Formula; Space group; Case; Theory; Remark; Result
triclinic Cs6FeGe2O8; P-1; -; PBE+U; -; total magnetic moment per atom 0.2 μB/atom
trigonal Cd5ZnS3Se3; P3m1; -; MACE-MPA-0 (machine-learned potential); without LO-TO splitting; highest phonon wavenumber at q = 0 (without LO–TO splitting) 285 1/cm
orthorhombic Ba2SnTiO6; Amm2; +0.5% uniaxial strain along [001]; PBEsol; -; "distance from tin to the furthest atom in its first coordination sphere 2.079 Å; average transverse strain -0.091 %"
rock-salt yttrium monoselenide; Fm-3m; -; r2SCAN; -; "density of states within about 0.2 eV of the Fermi energy 0.495 states/eV per atom; ⟨vF⟩ 8.555 10⁵ m/s"
tetragonal Fe3SSe2; P4/nmm; -1.6% biaxial strain in the (001) plane; rev-vdW-DF2; -; "cell length a 3.567 Å; cell length c 16.11 Å; crystal density 5.792 g/cm^3; mean NN distance 2.225 Å; minimum distance from Fe to its nearest neighbors 2.153 Å; distance from iron to the furthest atom in its first coordination sphere 2.523 Å"
rhombohedral SrBi2TiO6; R32; -; LAK; -; electron band mass 1.01 m_0
hexagonal Ca2FeSi3; P6/mmm; -; PBE; -; largest local spin magnetic moment μ_spin 2.700 Bohr magnetons
tetragonal LuSiGeNbO8; I-4m2; -; r2SCAN; -; E_form -2.8 eV atom⁻¹